When Rh solute atom at an Ru lattice site, coherent TB on (10-12), in hexagonal ruthenium metal (Ru) (P6<sub>3</sub>/mmc, No. 194) is calculated with r2SCAN, the Bader charge of Rh (on the tighter site in the fault plane) is -0.25 e, the distance from Rh to its nearest atom (on the tighter site in the fault plane) is 2.544 Å, the Bader charge of Rh (far from the fault) is -0.23 e, the distance from Rh to its nearest atom (far from the fault) is 2.65 Å and the relaxation volume (far from the fault) is 0.1 Å³.
We ran PBEsol ΔSCF on HSE06 geometries on an O atom (bonded to 2 Si at 1.62 Å with an angle of 124°; 3.3 Å from the defect's centre; 5.0 Å into the amorphous SiO2 from the interface) at an O vacancy (charge 0; 5.2 Å into the amorphous SiO2 from the interface) in a stack of model 2 of the SiO<sub>2</sub>/Si(001) interface (remark: atoms' shifts narrowly missed their lab check; one small model of the interface) and found that its core-level O 1s binding-energy shift (relative to the mean line inside the amorphous SiO2 without the defect) is 0.00 eV, its initial-state part of the O 1s shift (relative to the mean line inside the amorphous SiO2 without the defect) is 0.02 eV and its final-state (screening) part of the O 1s shift (relative to the mean line inside the amorphous SiO2 without the defect) is -0.02 eV.
We ran r2SCAN on Zn segregated at the Σ9 (221)[1-10] symmetric tilt grain boundary in bcc Mo (one solute per 0.89 nm² of boundary area) (remark: not checked against measurements) and found that its free-surface segregation energy from a substitutional site in bulk Mo (negative if bound) (solute at its most stable site on either fracture surface) is -1.61 eV.
We ran r2SCAN+rVV10 on Ru cluster with 4 atoms on Pt(111) (no chemical reaction with the support) (remark: this method missed its lab check; the program warned about an electronic state) and found that its energy of the heaped or upright form less the flat-lying form is 1.28 eV.
When a C atom (in C6H6N; bonded to H and 2 C; one of 5 alike) of the adsorbed product of the step OH* + aniline → NHPh* + H2O on amorphous SiO2 with 4.1 OH per nm² (coverage 0.69 per nm²) is calculated with r2SCAN+rVV10 (remark: one small patch, and a learned potential made the glass; the surface is metastable, as it has a lower form; the product may have lower forms), the bond length C-H is 1.08 Å, the bond length C-C is 1.39 Å and the height above the adsorbate-free surface's top heavy atom is -0.5 Å.
When the splitting of RuI(g) into atomic ruthenium and atomic iodine is calculated with r2SCAN-D4//ωB97X-D3(BJ) (remark: not checked against measurements; includes a large, rough spin-orbit shift; an atom's spin-orbit lowering may be too small), the bond dissociation energy at 0 K is 2.66 eV.
We ran PBEsol (partly with r2SCAN force constants) + T-matrix and Boltzmann transport on the point defect Mo<sub>Al</sub> in aluminum arsenide (AlAs) (charge state +1, 2 unpaired electrons, free-carrier scattering neglected, defect concentration 1 × 10²⁰ cm⁻³) (remark: the same calculation in r2SCAN missed its lab check on dopants that give free carriers; the defect's scattering is probably a little low; leaves out scattering by the defect's spin or reorientation) and found that its mean phonon-defect scattering rate from the force-constant change alone (0.5 THz) is 0.018 ns⁻¹, its mean phonon-defect scattering rate from the force-constant change alone (1 THz) is 0.34 ns⁻¹, its mean phonon-defect scattering rate from the force-constant change alone (1.5 THz) is 2.2 ns⁻¹, its mean phonon-defect scattering rate from the force-constant change alone (2 THz) is 12 ns⁻¹, its mean phonon-defect scattering rate from the force-constant change alone (3 THz) is 40 ns⁻¹ and its mean phonon-defect scattering rate from the force-constant change alone (4 THz) is 45 ns⁻¹.
We ran r2SCAN+rVV10 on the reaction SiCl4 → SiCl3* + Cl* on amorphous Si2N2O with 1.7 NH2, 3.4 OH and 3.4 NH per nm² (1.18 nm² cell) (remark: this method missed its lab check on barriers; its edge-sharing tetrahedra may be unusually reactive; one patch of a glass that a learned potential made; the slab has a lower form) and found that its activation barrier (from the adsorbed state) is 0.63 eV and its transition-state energy (relative to the separated reactants) is 0.18 eV.
We ran ωB97M-V without VV10//ωB97X-D3(BJ) on gaseous SiCl3(NMe2) (name: trichloro(dimethylamino)silane) and found that its dipole moment is 2.48 D.
We ran LAK + Landauer transport on Mo substituting for Si at the asymmetric 60° grain boundary (-9 3 4)/(-5 -1 20) in C11b MoSi2 (lowest arrangement found, 1.66 antisite atoms per nm²) (remark: the same calculation in r2SCAN missed its lab check on pure metals' clean boundaries; a lower structure may exist; sensitive to the cell, as the crystal has few channels; may not be converged) and found that its specific resistance is 24.5 fΩ m², its mean electron reflection probability (incident from the (-9 3 4) grain) is 71.6 %, its mean electron reflection probability (incident from the (-5 -1 20) grain) is 75.2 % and its Landauer conductance per area is 0.02995 ×10¹⁵ S/m².
When the reaction Si-Si + HF → Si-F + H-Si of one molecule with one Si-Si bond in amorphous SiOₓ with x = 1.5 (modelled as Si44O66) (at one 2.42 Å bond picked for a low transition state, with the attacked Si bonded to 2 O and 2 Si, and the leaving Si to 2 O and 2 Si at angles of 101°, 105° and 125° to the bond, in the product) is calculated with r2SCAN+rVV10 (remark: the glass is a bond-switching model), the distance from the attacked Si to the leaving Si is 3.70 Å, the distance from the attacked Si to the molecule's F is 1.63 Å, the distance from the molecule's F to the transferred H is 2.40 Å and the distance from the leaving Si to the transferred H is 1.48 Å.
We ran r2SCAN+rVV10 on one Ar atom in amorphous phase of ZrO<sub>2</sub> (most favorable site in one cell, center to nearest glass atom 2.24 Å before insertion, shortest contact after insertion 2.59 Å for Ar–O, no thermal motion) (remark: a learned potential made the glass) and found that its Bader charge of Ar is -0.03 e, its largest displacement of an atom of the glass is 0.37 Å and its strain energy of the glass is 0.38 eV.
We ran HSE06-D3(BJ)//r2SCAN+rVV10 on an inhibitor layer of butylphosphonic acid (bound by BuPO3H2 + OH* → PC4H10O3* + H2O) on native oxide of tungsten, modeled as amorphous WO<sub>3</sub> with 4.1 OH per nm² (lateral cell area: 1.46 nm²) (remark: r2SCAN+rVV10 missed its lab check on layers' densities and losses; one more molecule would fit; one patch of a glass that a learned potential made) and found that its reaction energy per added molecule (from 0.7 to 1.4 per nm²) is -1.28 eV and its reaction energy per added molecule (from 1.4 to 2 per nm²) is -0.73 eV.
We ran ωB97M-V/SMD//B3LYP-D4 with 12 explicit outer waters on the aqueous [GeF<sub>3</sub>(OH)<sub>2</sub>]⁻ ion (trigonal-bipyramidal coordination, total spin 0) and found that its total intrinsic atomic orbital charge on the outer waters is -0.11 e.
When the gas-phase reaction Zr(SiH3)(OMe)3 → Zr(OMe)3 + SiH3 is calculated with PBE0-D3(BJ) (remark: not checked against measurements), the bond dissociation enthalpy at 298 K is 252.6 kJ/mol and the reaction entropy at 298 K and 1 bar is 161 J/(mol K).
When In at the Σ5 symmetric tilt grain boundary on the (310) plane with [001] tilt axis in fcc Cu (substitutional at a Cu site 2.1 Å from the GB plane, one solute per 0.81 nm²) is calculated with r2SCAN (remark: this method missed its lab check), the segregation energy from a substitutional site in bulk Cu (negative if bound) is -0.29 eV.
When the gas-phase dissociative electron attachment e⁻ + GaMeI2 → GaMeI + I⁻ is calculated with ωB97M-V//ωB97X-D3(BJ) (remark: not checked against measurements), the thermochemical threshold energy at 0 K is 0.07 eV.
When Lu-doped wurtzite AlN with Lu on 33.3% of cation sites (fully relaxed Al<sub>32</sub>Lu<sub>16</sub>N<sub>48</sub> supercell, one special quasi-random structure) is calculated with LDA (remark: the same calculation in r2SCAN+rVV10 missed its lab check), the optical permittivity perpendicular to c is 5.44 and the optical permittivity along c is 5.64.
We ran r2SCAN with HSE06 band edges on Cr on Si's site in 4H-SiC (P63mc) (on the 2b site with 4 C neighbours at a mean 1.89 Å) (remark: such peaks were too low in GaN; this method missed its lab check on levels) and found that its emission peak if radiative (electron capture at charge +1) is 2.34 eV.
When the reaction Ir(MeCp)(chd)* → Ir(chd)* + (MeCp)* on Ir(111) precovered with 5.0 O per nm² (1.61 nm² cell, chd: 1,3-cyclohexadiene) is calculated with harmonic transition-state theory on rev-vdW-DF2 (remark: this method missed its lab check on clean surfaces' barriers; the barrier may be too high, as the path starts above the reactants' lowest state; DFT didn't follow the whole path; may be too fast, as any rise to the separated fragments isn't counted), the log10 of the forward rate constant in s⁻¹ (200 °C) is 5.0, the log10 of the forward rate constant in s⁻¹ (300 °C) is 6.5 and the log10 of the forward rate constant in s⁻¹ (400 °C) is 7.6.
When the gas-phase dissociative ionization e⁻ + Te(OMe) → Te + OCH3⁺ (rearranged) + 2 e⁻ is calculated with B2GP-PLYP-D3(BJ)//ωB97X-D3(BJ) (remark: not checked against measurements), the thermochemical threshold energy at 0 K is 9.30 eV.
We ran ωB97M(2)//PBE0-D3(BJ) on the gas-phase reaction Si(NMe2)3(NSi2H6) → Si(NMe2)3 + NSi2H6 (NSi2H6: disilylamido) (remark: not checked against measurements) and found that its bond dissociation enthalpy at 298 K is 510.2 kJ/mol.
When a free pair of neutral helium and krypton atoms (collision: head-on, energy: CM frame, electronic state: lowest found) is calculated with scalar-relativistic MP2 (remark: the same calculation in r2SCAN missed its lab check on noble gases' repulsion below 80 eV), the distance of closest approach (at 1 eV) is 1.987 Å, the distance of closest approach (at 3 eV) is 1.675 Å, the distance of closest approach (at 10 eV) is 1.308 Å, the distance of closest approach (at 100 eV) is 0.631 Å, the distance of closest approach (at 300 eV) is 0.4199 Å and the distance of closest approach (at 1000 eV) is 0.2413 Å.
When Ti substituting for Si at the Σ11 (113)[1-10] symmetric tilt grain boundary in fluorite CoSi2 (1.07 solute atoms per nm²) is calculated with r2SCAN (remark: not checked against measurements), the segregation energy from the same sort of site in bulk CoSi2 (negative if bound) (most stable site) is -0.61 eV.